{"formula": "CaYPdAu", "sg": "F-43m", "case": "gold-197 Mössbauer spectra", "xc": "r2SCAN", "QS(Au) [mm/s]": 0.00}
{"formula": "Na2Cu2SnS4", "sg": "C2/m", "xc": "r2SCAN", "ħω_p [eV]": 0.43, "root mean square (RMS) electron velocity on the Fermi surface [×10⁵ m/s]": 2.27, "bulk resistivity × electron mean free path [×10⁻¹⁶ Ω m²]": 805, "lowest plasma frequency ω_p [eV]": 0.31, "maximum plasma energy ħω_p [eV]": 0.48, "resistivity–mean free path product along the best axis [×10⁻¹⁶ Ω m²]": 498}
{"formula": "Sr4Sb3", "sg": "I-43d", "xc": "r²SCAN+rVV10", "electric field gradient V_zz at Sr [×10²¹ V/m²]": -2.01, "EFG asymmetry parameter η at the Sr site": 0.00, "absolute value of the nuclear quadrupole coupling constant of strontium [MHz]": 14.9, "highest pure quadrupole resonance frequency of strontium [MHz]": 2.48, "electric field gradient V_zz at Sb [×10²¹ V/m²]": 4.71, "EFG asymmetry parameter η at the Sb site": 0.00}
{"formula": "SrAl2TiO6", "sg": "C2/c", "xc": "r2SCAN", "mean Sr Bader volume [Å³]": 17.3, "mean Al Bader volume [Å³]": 3.4, "mean Ti Bader volume [Å³]": 8.5, "mean O Bader volume [Å³]": 16.5}
{"formula": "V2Ru3Si", "sg": "Cmmm", "xc": "r2SCAN", "per-atom electron population of the occupied V(3d) states": 3.8, "band center ε_3d − E_F of occupied V states [eV]": -2.75, "per-atom electron population of the occupied Ru(4d) states": 7.4, "band center ε_4d − E_F of occupied Ru states [eV]": -3.55, "per-atom electron population of the occupied Si(3p) states": 2.7, "band center ε_3p − E_F of occupied Si states [eV]": -5.20}
{"formula": "VO2(M1)", "xc": "r²SCAN+U", "E_VBM − E_VBM(opposite spin) [eV]": 0.85, "opposite-spin CBM relative to the overall CBM [eV]": 0.92}
{"formula": "MgFeGe", "sg": "P4/nmm", "xc": "r2SCAN", "ħω_p [eV]": 4.67, "root mean square (RMS) electron velocity on the Fermi surface [×10⁵ m/s]": 5.75, "bulk resistivity × electron mean free path [×10⁻¹⁶ Ω m²]": 14.7, "lowest plasma frequency ω_p [eV]": 3.83, "maximum plasma energy ħω_p [eV]": 5.04, "resistivity–mean free path product along the best axis [×10⁻¹⁶ Ω m²]": 11.9}
{"formula": "CaAg2Al2", "sg": "P4/nmm", "xc": "r2SCAN", "interband part of Im ε(ω) at a photon energy of 0.5 eV": 87, "interband part of Im ε(ω) at a photon energy of 0.75 eV": 43, "interband part of Im ε(ω) at a photon energy of 1 eV": 21, "interband part of Im ε(ω) at a photon energy of 1.25 eV": 16, "interband part of Im ε(ω) at a photon energy of 1.5 eV": 13, "interband part of Im ε(ω) at a photon energy of 2 eV": 12}
{"formula": "KCeCl5", "sg": "C2/c", "xc": "r²SCAN+rVV10", "B/G": 1.72, "compressional wave velocity [km/s]": 2.66, "transverse sound velocity [km/s]": 1.52, "Debye velocity [km/s]": 1.69, "Debye temperature θ_D [K]": 161, "κ_L,min [W/(m·K)]": 0.33}
{"formula": "Cs4CaNp3O12", "sg": "Im-3m", "xc": "r²SCAN+U", "volume per atom [Å3/atom]": 16.9}
{"formula": "ordered ZnTe0.5Se0.5", "sg": "P-4m2", "xc": "r²SCAN+rVV10", "density-of-states mass of conduction electrons [m0]": 0.13, "effective DOS N_c (T = 300 K) [cm⁻³]": 1.2e+18, "gap to the next-higher conduction band [eV]": 1.46, "hole effective mass [m0]": 0.48, "hole density-of-states effective mass [m0]": 1.2, "300 K effective density of valence-band states N_V [cm⁻³]": 3.1e+19}
{"formula": "ScPSe4", "sg": "C2/m", "xc": "r²SCAN+rVV10", "B/G": 1.99, "compressional wave velocity [km/s]": 3.11, "transverse sound velocity [km/s]": 1.71, "Debye velocity [km/s]": 1.90, "Debye temperature θ_D [K]": 192, "κ_L,min [W/(m·K)]": 0.42}
{"formula": "ZrNbMoIr", "sg": "F-43m", "xc": "r2SCAN", "elastic stiffness constant C11 [GPa]": 407, "elastic stiffness constant C12 [GPa]": 126, "elastic stiffness constant C44 [GPa]": 78.6}
{"formula": "Mg8Pt", "sg": "I4/mmm", "xc": "r2SCAN", "distance between the nearest magnesium and platinum atoms [Å]": 2.83, "Mg–Mg nearest-neighbor distance [Å]": 2.97}
{"formula": "Ta2NbPt", "sg": "P42/mmc", "xc": "r2SCAN", "unscreened plasma energy of the conduction electrons [eV]": 3.17, "minimum unscreened plasma energy over polarizations [eV]": 3.00, "lowest-energy plasmon [eV]": 16.46, "solar absorptance of an opaque sample [%]": 35, "luminous transmittance T_lum for a 10 nm thin film [%]": 11, "spectral width of the indefinite-permittivity range [eV]": 0.00}
{"formula": "ScAu4", "sg": "I4/m", "xc": "r2SCAN", "mean Sc Bader volume [Å³]": 10.1, "mean Au Bader volume [Å³]": 19.6}
{"formula": "SmMgIn", "sg": "P-62m", "xc": "r2SCAN", "elastic stiffness constant C11 [GPa]": 100, "elastic stiffness constant C12 [GPa]": 27.3, "elastic stiffness constant C13 [GPa]": 37.6, "elastic stiffness constant C33 [GPa]": 102, "elastic stiffness constant C44 [GPa]": 55.4}
{"formula": "Hf2TiAuC", "sg": "P4/mmm", "xc": "r2SCAN", "interband part of Im ε(ω) at a photon energy of 3 eV": 13, "interband part of Im ε(ω) at a photon energy of 5 eV": 8.5}
{"formula": "ordered GaTeI0.5Cl0.5", "sg": "Cm", "xc": "r²SCAN+rVV10", "electric field gradient V_zz at I [×10²¹ V/m²]": 66.2, "EFG asymmetry parameter η at the I site": 0.11, "absolute value of the nuclear quadrupole coupling constant of iodine [MHz]": 1101, "highest pure quadrupole resonance frequency of iodine [MHz]": 329, "electric field gradient V_zz at Cl [×10²¹ V/m²]": 18.9, "EFG asymmetry parameter η at the Cl site": 0.00}
{"formula": "CsGaNpBr6", "sg": "P312", "xc": "r²SCAN+U", "site-resolved magnetic moment (Np) [Bohr magnetons]": 3.01, "site-resolved magnetic moment (Br) [Bohr magnetons]": -0.03}
{"formula": "C22H16Cd2N6O8", "sg": "P-1", "xc": "r²SCAN+rVV10", "elastic stiffness constant C24 [GPa]": -2.8, "elastic stiffness constant C25 [GPa]": 0.1, "elastic stiffness constant C26 [GPa]": 0.4, "elastic stiffness constant C34 [GPa]": -4.7, "elastic stiffness constant C35 [GPa]": 7.3, "elastic stiffness constant C36 [GPa]": -6.5}
{"formula": "La6Pd5Pt", "sg": "Immm", "xc": "r2SCAN", "lanthanum 5d density of states at the Fermi energy per eV per lanthanum atom": 0.95, "lanthanum 4f density of states at the Fermi energy per eV per lanthanum atom": 0.11, "palladium 4d density of states at the Fermi energy per eV per palladium atom": 0.18, "platinum 5d density of states at the Fermi energy per eV per platinum atom": 0.18}
{"formula": "La2Pt3", "sg": "Cmce", "xc": "r2SCAN", "D(E_F) with spin-orbit interaction [per eV per atom]": 0.43, "cohesive energy including spin-orbit coupling [eV atom⁻¹]": 5.77}
{"formula": "Ba3Zn2Sn3", "sg": "Cmcm", "xc": "r2SCAN", "mean Ba Bader volume [Å³]": 31.1, "mean Zn Bader volume [Å³]": 25.1, "mean Sn Bader volume [Å³]": 42.0}